Q: What does RPBE give for diffusion of C along the (20$\bar{2}$1)[1$\bar{2}$10] symmetric tilt GB in hcp Ru (remark: the same calculation in r2SCAN missed its lab check)?
A: The migration barrier of the interstitial C (along [1-210]) is 0.84 eV and the migration barrier of the interstitial C (along [10-1-4]) is 2.40 eV.